DFT results

Task: estimate the r2SCAN+rVV10 result for tetragonal Tl9CeTe6 (I4/m, No. 87).
Answer: modulus of elasticity in shear 15.5 GPa, elastic modulus 39.8 GPa, Poisson's ratio 0.28, ρ 8.66 g/cc, bulk modulus 30.5 GPa and A^U 0.00